* fluorine-terminated m-HfO2(001) with a bridging F density of 7.6 nm⁻², F atom (bonded to B, and to Hf of the surface; one of 2 alike) of intact adsorbed BF3, areal coverage of 0.95 per square nanometer: PBEsol ΔSCF on r2SCAN+rVV10 geometries (remark: not checked against measurements; one of several forms of this termination; the surface is metastable, as it has a lower form) chemical shift ΔE_b of the fluorine 1s binding energy relative to fluorine bonded to boron in BF3 vapour -2.76 eV
* bare hexagonal La2O3(0001), F atom (bonded to 2 La of the surface) of reacted F2 (split into 2 × F (on La)), coverage 0.83 per nm²: HSE06 ΔSCF on r2SCAN+rVV10 geometries (remark: not checked against measurements; other products may be lower; a little less sure, as it converged slowly) BE(F 1s) − BE(F 1s, F bonded to F in F2 gas) -8.55 eV
* In2O3(111) (bixbyite, hydroxylated, bridging OH: 3.4 nm⁻²), F atom (in F5W; bonded to W; F-W 1.89 Å) of the adsorbed product of the step O-H* + WF6 → O-WF5* + HF, areal coverage of 0.56 per square nanometer: HSE06 ΔSCF on r2SCAN+rVV10 geometries (remark: not checked against measurements; the product may have lower forms; less sure, as electrons probably drifted into a level that the hole pulls down) chemical shift ΔE_b of the fluorine 1s binding energy relative to fluorine bonded to tungsten in WF6 vapour -3.78 eV
* bare, unpassivated (0001) surface of the α polymorph of Al2O3, F atom (bonded to C; one of 4 alike) of intact adsorbed hexafluoroacetylacetone (enol), areal coverage of 0.73 per square nanometer: r2SCAN ΔSCF on r2SCAN+rVV10 geometries (remark: not checked against measurements; at best metastable, as a reacted form is lower; a bond of the surface opens) core-level F 1s binding-energy shift (relative to F bonded to C in gaseous Hhfac, a weighted mean over 5 such atoms) -0.33 eV, initial-state part of the F 1s shift (relative to F bonded to C in gaseous Hhfac, a weighted mean over 5 such atoms) 0.47 eV, final-state (screening) part of the F 1s shift (relative to F bonded to C in gaseous Hhfac, a weighted mean over 5 such atoms) -0.80 eV
* 4H-SiC (space group P6_3mc), F in an interstitial position complexed with a Be atom occupying a Si lattice site, 4H polytype, charge -1, on the Si site with 4 C at 1.89 to 1.90 Å, atom: F with 1 C at 1.46 Å and 1 Be at 1.54 Å, part of the defect: r2SCAN ΔSCF (remark: such values missed their lab check, which had only other elements) F 1s BE shift referenced to the fluorine-on-carbon defect with charge +1 -1.27 eV, initial-state component of the F 1s XPS chemical shift, referenced to fluorine substituting for carbon in the +1 charge state -1.32 eV, final-state component of the F 1s CLS (vs. F_C with q = +1) 0.05 eV